Calculated properties

According to PBEsol+D3, rhombohedral neodymium oxide fluoride has a total hyperbolic bandwidth of 189 cm-1 and a wavenumber of the softest optical phonon of 104 cm-1.